Calculated properties

crystal; space group; system; method; remark; result
nickel germanide Ni7Ge; P-6m2, No. 187; -; SCAN+rVV10; -; "density of states within about 0.4 eV of the Fermi level 0.975 states/eV per atom; spin polarisation near the Fermi level -57.13 %; largest spin moment on one atom 0.743 μB"
D019 Co3W; -; Mg_Co center, 1 in every 18 substituted; r2SCAN+rVV10; -; "density of states within about 0.4 eV of the Fermi level 0.627 states/eV per atom; spin polarisation near the Fermi level 1.01 %; net spin moment of the cell 7.556 μB; largest spin moment on one atom 1.003 μB"
tetracobalt nitride (Co4N); Pm-3m, No. 221; Mg_Co center (12-fold site), 12.5% Mg doping; PBEsol; -; "density of states within about 0.4 eV of the Fermi level 0.944 states/eV per atom; spin polarisation near the Fermi level -48.55 %; net spin moment of the cell 9.196 μB; largest spin moment on one atom 1.946 μB"
TlFeS2; C2/m; neutral Fe vacancy, 32-atom cell; PBEsol; doubtful: the cells may be in different spin or electronic states, so their differences needn't come from the stated change; density of states within about 0.4 eV of the Fermi level 0.495 states/eV per atom
Ge5Si2C9; Pm; neutral C vacancy (site 1 of 9), 32-atom cell; LDA; -; density of states within about 0.4 eV of the Fermi level 0.169 states/eV per atom
zirconium molybdenum vanadium sulfide ZrMo2VS8; Pmm2, No. 25; -; LDA; -; density of states within about 0.4 eV of the Fermi level 0.560 states/eV per atom
Sn2GaNiAg2La3; Amm2, No. 38; -; PBEsol; -; "density of states within about 0.4 eV of the Fermi level 0.642 states/eV per atom; energy of mixing from La3Ag2NiSn3 and La3Ag2NiGa3 in the P-62m structure -1.525 meV/atom"
Ba2Bi; I4/mmm; -; PBEsol; -; density of states within about 0.4 eV of the Fermi level 0.725 states/eV per atom